Computed values

RPBE//r2SCAN+rVV10 predicts that the reaction C3H9OSi* + H2O → C3H10OSi + OH* at a full inhibitor layer of (dimethylamino)trimethylsilane (bound by SiMe3(NMe2) + H* → SiC3H9* + C2H7N; 2.5 per nm²) on native-oxide model for ruthenium consisting of a disordered RuO2 layer on Ru(0001) with 3.8 OH per square nanometre (1.57 nm² cell) (remark: r2SCAN+rVV10 missed its lab check on layers' densities and losses; a higher saddle may lie on the way; its electronic state is in doubt; one patch of a glass that a learned potential made) has an activation energy from the adsorbed state of 1.10 eV and an E_TS relative to the separated reactants of 0.91 eV.

transition-state theory on rev-vdW-DF2//r2SCAN+rVV10 predicts that MoO2Cl2 adsorbed on tungsten (110) surface with an ordered (2×1) oxygen adlayer in three-fold hollows at half-monolayer coverage (1.13 nm² cell, gas at 10 Pa) (remark: not checked against measurements; a bond of the adsorbed molecule is much longer than in the gas) has a log10(equilibrium coverage) of the molecularly adsorbed species at 250 °C, as a fraction of sites and with reactions neglected of 0.0.

r2SCAN+rVV10 predicts that the reaction O-H* + Hf(OiPr)4 → O-Hf(OiPr)3* + iPrOH (Hf(OiPr)4 = tetraisopropoxohafnium) on a-Al2O3 with a surface OH coverage of 7.2 per nm² (2.22 nm² cell) (remark: one patch of a glass that a learned potential made; the slab has a lower form) has a q_B(reacting H, TS) from Bader charge analysis of 0.63 e and a q_B(reacting Hf, TS) from Bader charge analysis of 2.67 e.

HSE06-D3(BJ)//r2SCAN+rVV10 gives the reaction Ru(EtCp)* + H2 → RuH* + EtCpH on a-SiO2/O-Ru(EtCp)* with 4.1 OH nm⁻², formed via O-H* + Ru(EtCp)(NC4H4) → O-Ru(EtCp)* + pyrrole (1.45 nm² cell) (remark: not checked against measurements; from a constrained structure, not a true saddle; one patch of a glass that a learned potential made; the precursor's own reaction is doubtful; the reference surface relaxed to a lower form; the slab has a lower form) an E_TS relative to the separated reactants of 0.72 eV.

transition-state theory on rev-vdW-DF2//r2SCAN+rVV10 gives the reaction [C8H17S]* + Mo(CO)6 → [C8H17S]Mo(CO)5* + CO at a full inhibitor layer of 1-octanethiol (bound by OctSH → C8H17S* + ½ H2; 5.6 per nm²) on bare TiN(100) (1.78 nm² cell, gas at 10 Pa) (remark: not checked against measurements; from a constrained structure, not a true saddle; the final products' energy is unknown; with estimated vibrations) a log10 of the net rate per site in s⁻¹ at 150 °C, ignoring competing reactions of -115.6, a log10 of the net rate per site in s⁻¹ at 250 °C, ignoring competing reactions of -93.9 and a log10 of the net rate per site in s⁻¹ at 350 °C, ignoring competing reactions of -79.1.

ωB97M-V//r2SCAN+rVV10 predicts that the reaction F* + Hf(NMe2)4 → NMe2* + HfF(NMe2)3 (Hf(NMe2)4 = tetrakis(dimethylamido)hafnium) on amorphous HfO2 with 6.7 F per nm² (1.19 nm² cell) (remark: r2SCAN+rVV10 missed its lab check on barriers; crowded by its periodic images; one patch of a glass that a learned potential made; the slab has a lower form) has an activation energy from the adsorbed state of 0.53 eV and an E_TS relative to the separated reactants of -2.51 eV.

r2SCAN+rVV10 predicts that the reaction Ge-H* + Si2H6 → Ge-SiH2(SiH3)* + H2 on Ge(100)-(2×1), with one H on each dimer atom (1.28 nm² cell) (remark: this method missed its lab check on barriers; other bonds change too) has an activation energy from the adsorbed state of 1.83 eV and an E_TS relative to the separated reactants of 1.46 eV.

transition-state theory on HSE06-D3(BJ)//r2SCAN+rVV10 gives tetrakis(dimethylamido)hafnium adsorbed on a full inhibitor layer of butylphosphonic acid (bound by BuPO3H2 + OH* → PC4H10O3* + H2O; 3.4 per nm²) on amorphous MoO3 with 4.1 OH per nm² (a model of molybdenum's native oxide) (1.46 nm² cell, gas at 10 Pa) (remark: not checked against measurements; its electronic state is in doubt; one patch of a glass that a learned potential made; with estimated vibrations) a log10(equilibrium coverage) of the molecularly adsorbed species at 250 °C, as a fraction of sites and with reactions neglected of -6.5.

transition-state theory on r2SCAN+rVV10 predicts that the reaction HfCp2Me2 → C12H15Hf* + H* (by C-H scission; HfCp2Me2 = bis(cyclopentadienyl)dimethylhafnium) at a full inhibitor layer of butanethiol (bound by BuSH → C4H9S* + ½ H2; 5.7 per nm²) on Ru (0001), bare (1.57 nm² cell, gas at 10 Pa) (remark: not checked against measurements; from a constrained structure, not a true saddle; the final products' energy is unknown; the inhibitors move aside, over an unknown barrier; with estimated vibrations) has a log10 of the net rate per site in s⁻¹ at 150 °C, ignoring competing reactions of -59.3, a log10 of the net rate per site in s⁻¹ at 250 °C, ignoring competing reactions of -48.6 and a log10 of the net rate per site in s⁻¹ at 350 °C, ignoring competing reactions of -41.3.

transition-state theory on rev-vdW-DF2//r2SCAN+rVV10 gives Mo(CO)6 adsorbed on a full inhibitor layer of (dimethylamino)dimethyl(octyl)silane (bound by SiMe2(nOct)(NMe2) → SiC12H28N* + ½ H2; 2.6 per nm²) on Mo (110), bare (1.54 nm² cell, gas at 10 Pa) (remark: not checked against measurements; with estimated vibrations) a log10(equilibrium coverage) of the molecularly adsorbed species at 250 °C, as a fraction of sites and with reactions neglected of -8.7.

r2SCAN+rVV10 predicts that TiBr4 adsorbed on a full inhibitor layer of butanethiol (bound by BuSH → C4H9S* + ½ H2; 6.1 per nm²), less one molecule per cell, on Cu (111), bare (1.48 nm² cell) has a closest Br···H contact, Br of the molecule to H of an inhibitor of 2.99 Å, a precursor Ti height above the top non-hydrogen atom of the undisturbed layer of 1.6 Å and a Q_Bader(adsorbate) of -0.35 e.

r2SCAN+rVV10 gives the reaction Hf(NMe2)4 → C8H23HfN4* + H* (by C-H scission; Hf(NMe2)4 = tetrakis(dimethylamido)hafnium) at a full inhibitor layer of (dimethylamino)trimethylsilane (bound by SiMe3(NMe2) → SiC5H14N* + ½ H2; 1.9 per nm²), less one molecule per cell, on Ir (111), bare (1.59 nm² cell) a reacting C···H separation at the transition state of 1.58 Å, a reacting H···Ir separation at the transition state of 1.62 Å and a reacting C···Ir separation at the transition state of 2.38 Å.

transition-state theory on HSE06-D3(BJ)//r2SCAN+rVV10 predicts that the reaction Si-H* + RuCp2 → Si-Ru(C5H5)* + CpH (with further changes of bonds; RuCp2 = bis(cyclopentadienyl)ruthenium) on H/Si0.5Ge0.5(100)-(2×1) (two H per dimer, one on each atom) (1.22 nm² cell, gas at 10 Pa) (remark: r2SCAN+rVV10 missed its lab check on sticking probabilities; one random arrangement of the alloy; other bonds change too) has a log10 of the net rate per site in s⁻¹ at 150 °C, ignoring competing reactions of -13.1, a log10 of the net rate per site in s⁻¹ at 250 °C, ignoring competing reactions of -10.5, a log10 of the net rate per site in s⁻¹ at 350 °C, ignoring competing reactions of -8.8 and a log10 of the net rate per site in s⁻¹ at 450 °C, ignoring competing reactions of -7.4.

transition-state theory on r2SCAN+rVV10 (no better than guessing on published processes) gives the initial uptake of bis(ethylcyclopentadienyl)ruthenium with no inhibitor on pristine Cu(110) against a methylated amorphous SiO2 model of SiOCH bearing 2.8 Si-CH3 and 1.4 OH groups per nm² (precursor at 10 Pa) (remark: this method missed its lab check on sticking probabilities; first steps on ideal surfaces, not a film's selectivity; one patch of a glass that a learned potential made; the slab may have a lower form; this approach missed its lab check on selectivity; uptake on Cu(110) may be too high; uptake on SiOCH may be too high) a log10 of the ratio of the uptake rate on Cu(110) to that on SiOCH at 250 °C of 18.5 and a log10 of the ratio of the uptake rate on Cu(110) to that on SiOCH at 350 °C of 15.1.

rev-vdW-DF2//r2SCAN+rVV10 predicts that the reaction O-H* + Hf(NMe2)4 → O-Hf(NMe2)3* + HNMe2 (Hf(NMe2)4 = tetrakis(dimethylamido)hafnium) at a full inhibitor layer of butylphosphonic acid (bound by BuPO3H2 → PC4H10O3* + H*; 2.8 per nm²), less one molecule per cell, on wz-CoO(0001) with 5.7 bridging OH nm⁻², as a model of the native oxide on cobalt (1.40 nm² cell) (remark: not checked against measurements; a product has no bond to the surface, and might desorb; this method nearly closes the oxide's gap) has an energy change of reaction from isolated reactants to adsorbed products of -1.70 eV and a reaction energy including product desorption, relative to the separated reactants of -1.16 eV.

r2SCAN+rVV10 predicts that Mo(CO)6 adsorbed on bare (001) surface of tetragonal β-Mo2N-type W2N (1.46 nm² cell) (remark: a lower, reacted state exists; its electronic state is in doubt; the slab has a lower form) has an adsorption-induced change in cell dipole moment, positive with the positive end outward of -0.67 e Å, a ΔΦ of 0.81 eV and a vibrational zero-point term in the adsorption energy of -0.03 eV.

transition-state theory on ωB97M-V//r2SCAN+rVV10 predicts that the reaction Ru(EtCp)* + H2 → RuH(EtCp)* + H* (with that H on an atom that held the fragment) on amorphous Ta2O5 with 4.7 OH per nm² after the reaction O-H* + Ru(EtCp)(dmpd) → O-Ru(EtCp)* + Hdmpd (1.27 nm² cell, gas at 10 Pa) (remark: not checked against measurements; a bond of the adsorbed molecule is much longer than in the gas; one patch of a glass that a learned potential made; the precursor's own reaction is doubtful; the slab has a lower form) has an Arrhenius activation energy of the reaction from the adsorbed state at 250 °C of 1.28 eV, a log10[k(250 °C)/s⁻¹] for the adsorbed precursor state reacting of 0.6 and a log10(forward TOF / s⁻¹) at 250 °C, without the back reaction of -5.1.

r2SCAN+rVV10 predicts that bis(N,N'-diisopropylacetamidinato)cobalt adsorbed on amorphous Si3N4 with 4.3×10¹⁴ cm⁻² NH2 and 4.3×10¹⁴ cm⁻² NH (2.33 nm² cell) (remark: not checked against measurements; one patch of a glass that a learned potential made; the slab has a lower form) has a molecular adsorption energy (negative if bound) of -1.25 eV.

transition-state theory on rev-vdW-DF2//r2SCAN+rVV10 gives the reaction MoO2Cl2 → MoO2Cl* + Cl* at a full inhibitor layer of aniline (bound by aniline → C6H6N* + ½ H2; 3.0 per nm²), less one molecule per cell, on Rh (111), bare (0.99 nm² cell, gas at 10 Pa) (remark: not checked against measurements; its electronic state is in doubt; r2SCAN+rVV10's magnetism here may be an artefact; the product can fall back, so it assumes a further step that takes 1 s; with estimated vibrations) a log10 of the net rate per site in s⁻¹ at 250 °C, ignoring competing reactions of -8.6, a log10 of the net rate per site in s⁻¹ at 400 °C, ignoring competing reactions of -6.7 and a log10 of the net rate per site in s⁻¹ at 550 °C, ignoring competing reactions of -5.6.

r2SCAN+rVV10 gives the reaction Ru(EtCp)(dmpd) → Ru(EtCp)* + dmpd* (Ru(EtCp)(dmpd) = (2,4-dimethylpentadienyl)(ethylcyclopentadienyl)ruthenium) on Co (0001), bare (0.84 nm² cell) (remark: this method missed its lab check on barriers; a lower, reacted state exists; crowded by its periodic images) an activation energy from the adsorbed state of 0.57 eV.

transition-state theory on rev-vdW-DF2//r2SCAN+rVV10 predicts that the reaction Si-H* + MoCl5 → Si-MoCl4* + HCl on (110) face of silicon in which every outermost atom carries one hydrogen atom (1.25 nm² cell, gas at 10 Pa) (remark: not checked against measurements) has a −k_B d ln k_des/d(1/T) of the gaseous product at 250 °C of 0.08 eV and a log10 of the desorption rate constant of the gaseous product in s⁻¹ at 250 °C of 13.0.

rev-vdW-DF2//r2SCAN+rVV10 predicts that the reaction [C6H5N]H* + MoO2Cl2 → [C6H5N]MoOCl2(OH)* at a full inhibitor layer of aniline (bound by aniline → C6H6N* + H*; 3.6 per nm²) on bare CoSi2(111), ending in a Si-Co-Si trilayer (1.10 nm² cell) (remark: not checked against measurements; an unconfirmed saddle) has an E_TS relative to the separated reactants of 1.12 eV and an activation energy from the adsorbed state of 1.64 eV.

transition-state theory on ωB97M-V//r2SCAN+rVV10 predicts that the reaction Mo(CO)3(cht·H)* + H2 → Mo(CO)2(cht·H)(H2)* + CO on a-TiO2 (4.1 OH nm⁻²) bearing O-Mo(CO)3(cht·H)* from O-H* + Mo(cht)(CO)3 → O-Mo(CO)3(cht·H)* (1.46 nm² cell, gas at 10 Pa) (remark: not checked against measurements; a lower path may exist; one patch of a glass that a learned potential made; the ligand could probably leave far faster unaided) has an Arrhenius activation energy of the reaction from the adsorbed state at 250 °C of 0.75 eV, a log10[k(250 °C)/s⁻¹] for the adsorbed precursor state reacting of 9.9 and a log10 of the reactive sticking coefficient at 250 °C of -6.5.

transition-state theory on rev-vdW-DF2//r2SCAN+rVV10 (no better than guessing on published processes) predicts that the initial uptake of tris(cyclopentadienyl)lanthanum with no inhibitor on bare TiN(100) versus amorphous Si3N4 with 4.3 NH2 and 4.3 NH per nm² (precursor at 10 Pa) (remark: this method missed its lab check on sticking probabilities; first steps on ideal surfaces, not a film's selectivity; one patch of a glass that a learned potential made; the limits are for a further step that takes 1 s or no time; the slab has a lower form; this approach missed its lab check on selectivity; uptake on TiN(100) may be too high) has a lower bound on log₁₀(r_TiN(100)/r_Si3N4) at 150 °C of -6.1, a lower bound on log₁₀(r_TiN(100)/r_Si3N4) at 250 °C of -5.1, a lower bound on log₁₀(r_TiN(100)/r_Si3N4) at 350 °C of -4.2, an upper end of the estimated range of log10 of the TiN(100)-to-Si3N4 uptake rate ratio at 150 °C of 0.2, an upper end of the estimated range of log10 of the TiN(100)-to-Si3N4 uptake rate ratio at 250 °C of 0.8 and an upper end of the estimated range of log10 of the TiN(100)-to-Si3N4 uptake rate ratio at 350 °C of 1.1.